DFT results

[PBEsol] ZnSe (zinc monoselenide), (110) slab, d_slab = 12.0 Å: mean nearest-neighbour distance = 2.404 Å, slab thickness between the outermost nuclei = 10.33 Å, shortest interatomic contact = 2.379 Å
[r2SCAN+D3(BJ)] 1T-hafnium(IV) sulfide, nanosheet, 2-layer stack: mean nearest-neighbour distance = 2.536 Å, out-of-plane distance between the outermost atoms = 8.764 Å, mean interlayer distance = 5.896 Å
[PBE+D3(BJ)] TiVP2S6 (C2), sheet, 1 layer (remark: doubtful): mean nearest-neighbour distance = 2.141 Å, out-of-plane distance between the outermost atoms = 3.159 Å, unit-cell edge length a = 5.836 Å
[PBE] ordered Ga₀.₅Al₀.₅N(100) surface (Pmn2₁, #31), d_slab = 7.9 Å: mean nearest-neighbour distance = 1.868 Å, slab thickness between the outermost nuclei = 6.442 Å, shortest interatomic contact = 1.796 Å
[PBE] ilmenite zinc tin trioxide(0001) surface, d_slab = 19.1 Å: mean nearest-neighbour distance = 2.030 Å, slab thickness between the outermost nuclei = 16.97 Å, shortest interatomic contact = 1.913 Å
[LDA] Ge1 N4 Si2(010) surface (P2₁/m, #11), d_slab = 7.4 Å: mean nearest-neighbour distance = 1.703 Å, slab thickness between the outermost nuclei = 6.491 Å, shortest interatomic contact = 1.605 Å
[PBEsol] LiBi intermetallic (P4/mmm, #123), (110) slab, d_slab = 4.7 Å: mean nearest-neighbour distance = 2.920 Å, slab thickness between the outermost nuclei = 2.067 Å, shortest interatomic contact = 2.920 Å
[PBE] Al1 Au1 C2 N4(010) surface (C2/m, #12), d_slab = 4.8 Å: mean nearest-neighbour distance = 1.417 Å, slab thickness between the outermost nuclei = 4.123 Å, shortest interatomic contact = 1.176 Å
[PBEsol] NiAl7 (P-6m2), (11-20) surface, 4.2 Å film: mean nearest-neighbour distance = 2.573 Å, slab thickness between the outermost nuclei = 2.930 Å, shortest interatomic contact = 2.332 Å
[r2SCAN] ThCr2Si2-type LaNi₂As₂(101) surface, d_slab = 7.6 Å: mean nearest-neighbour distance = 2.435 Å, slab thickness between the outermost nuclei = 6.588 Å, shortest interatomic contact = 2.289 Å
[r2SCAN+D3(BJ)] Mo1 S3 Se1 W1 (Cm, #8), nanosheet, 2-layer stack: mean nearest-neighbour distance = 2.422 Å, out-of-plane distance between the outermost atoms = 9.586 Å, mean interlayer distance = 6.317 Å
[PBE] delta′-niobium(III) nitride(101̄0) surface (P6₃/mmc, #194), d_slab = 7.8 Å: mean nearest-neighbour distance = 2.156 Å, slab thickness between the outermost nuclei = 6.448 Å, shortest interatomic contact = 2.127 Å
[PBEsol] SrCuSb (strontium copper antimonide) (P6₃/mmc, #194), (112̄0) slab, d_slab = 6.7 Å: mean nearest-neighbour distance = 2.739 Å, slab thickness between the outermost nuclei = 4.774 Å, shortest interatomic contact = 2.482 Å
[r2SCAN] K₂PtC₂ (potassium platinum carbide) (P3̄m1, #164), (112̄0) slab, d_slab = 10.2 Å: mean nearest-neighbour distance = 2.028 Å, slab thickness between the outermost nuclei = 7.711 Å, shortest interatomic contact = 1.262 Å
[PBEsol] As1 Ga1 In1 P1(112̄0) surface (P3m1, #156), d_slab = 6.1 Å: mean nearest-neighbour distance = 2.426 Å, slab thickness between the outermost nuclei = 4.769 Å, shortest interatomic contact = 2.329 Å
[PBEsol] CoAl (cobalt monoaluminide) (P6₃/mmc, #194), (101̄0) slab, d_slab = 9.3 Å (remark: doubtful: the cells may differ in a second way, such as a distortion that only some of them made, so their differences needn't come from the stated change): mean nearest-neighbour distance = 2.409 Å, slab thickness between the outermost nuclei = 7.538 Å, shortest interatomic contact = 2.364 Å